DFT results

Compound	Symmetry	System	Method	Result
Th₂BiO₂	I4/mmm	-	DFT (r2SCAN)	ρ 11.05 g/cc; energy above the convex hull of competing phases -17 meV/atom; cohesion energy 6.80 eV/atom; density of states at the Fermi level 0.02 per eV per atom
Sc₄K₃Te₈	P6₃/mmc	-	r2SCAN+rVV10	modulus of elasticity in shear 16 GPa; Young's modulus E 41 GPa
Sn₈La₁₆Ca₇LiO₄₈	P1̄	-	hybrid DFT (HSE06)	ρ 6.16 g/cc
NeSF6	Cmcm	-	r2SCAN+rVV10	magnetic moment 0.00 μB per atom
SnOHF	P2₁2₁2₁	-	r2SCAN+rVV10	ΔEf -1.66 eV/atom
Mg₈YSr₂NaN₈	C2/m	-	DFT (r2SCAN)	atomic volume 13.6 Å^3/atom
PbSb2(PO4)2(P2O7)2	R-3	-	r2SCAN+rVV10	atomic volume 13.1 Å^3/atom
Ca₃TeO₆	R3	-	DFT (r2SCAN)	ΔEf -2.59 eV/atom
GaCsSe₂	C2/m	-	r2SCAN+rVV10	calculated E_gap 2.67 eV
CoNi₁₆Si₇O₃₂	P1	-	r2SCAN+U	largest atomic magnetic moment 1.81 μ_B; Js 0.14 T; ferromagnetic stabilization energy relative to the lowest competing magnetic order -13 meV per magnetic atom
Ti5Ni16	P-6m2	no spin	DFT (r2SCAN)	ΔEf -0.41 eV/atom
Pd₁₄MnLiS₁₆	Cm	-	DFT (r2SCAN)	ΔEf -0.51 eV/atom
Al5Si4C4N5	P3m1	(11-20) surface, against: TiO2	HSE06, as a correction to r2SCAN+rVV10	ionization energy (HSE06) 4.90 eV; HSE06 electron affinity 3.91 eV
Zn₈Ge₆IrSbO₂₄	P1̄	-	r2SCANh	calculated fundamental gap including spin–orbit effects 1.48 eV; ρ 7.24 g/cc; energy above the convex hull of competing phases 122 meV/atom
Sn₆InBiTe₈	P4₂/mmc	-	DFT (r2SCAN)	ρ 6.59 g/cc; energy above the convex hull of competing phases 34 meV/atom; cohesion energy 2.90 eV/atom; density of states at the Fermi level 0.12 per eV per atom
Sc3Ti2B4N3	P63mc	-	DFT (r2SCAN)	calculated E_gap 0.00 eV
Ta₂Be₃N₄	P6₃/mmc	-	DFT (r2SCAN)	magnetic moment 0.00 μB per atom
InGa3Ge2S2	C2	(30-1) surface	DFT (r2SCAN)	surface energy γ 0.67 J m-2
TiZr₃Pb₄O₁₂	Pm	-	r2SCAN+rVV10	B0 132 GPa
PtTa₂C₂	I4/mmm	-	DFT-PBEsol	B0 298 GPa
GeSi₇	I4̄2m	-	hybrid DFT (HSE06)	calculated E_gap 1.06 eV
TlCd2O2(BO3)	P2/m	-	hybrid DFT (HSE06)	calculated E_gap 1.79 eV
TiZr₂N	Immm	-	DFT (r2SCAN)	ΔEf -1.04 eV/atom
(311) AlCuSc₂ surface	Fm3̄m	-	DFT (r2SCAN)	E_vac − EF 3.54 eV